PBEsol gives In$_5$GaAsP$_2$Sb$_3$ (space group No. 6) a formation enthalpy of -0.10 eV/atom. PBE gives a neutral F interstitial in Ge2SbAlTe5 (space group P3m1) (36-atom cell) (remark: doubtful: the moment doesn't fit the electron count, so bands are partly filled on this k-mesh) a calculated energy separation between the highest filled and lowest empty states of 0.000 eV. PBEsol gives ε-iron monosilicide(0 0 1) (slab thickness = 8.8 Å) (remark: doubtful) a surface energy σ of 2.58 J/m2. r2SCAN+rVV10 predicts that the cobalt nickel silicide CoNiSi$_4$ (space group No. 12) has a mean density of states in a window of roughly ±0.4 eV centred on E$_F$ of 0.167 states/eV per atom.